Simulation summary

Within HSE06 hybrid DFT, Sn-site Rh in cassiterite (SnO2) (charge 0, spin 1/2, about D2h symmetry, nucleus: Sn with 6 O at 2.06 to 2.07 Å, 4.76 Å from the atom with the most spin, mean of 4 alike) (remark: the isotropic part lacks core polarization) is found to have an isotropic ¹¹⁹Sn hyperfine coupling constant A_iso of 1.36 MHz and an anisotropic part (A∥ − a)/2 of the ¹¹⁹Sn hyperfine interaction of -0.27 MHz.